C14 Be2Fe (#194) was studied in DFT (PBEsol), where its ΔH_f equals -0.28 eV atom⁻¹.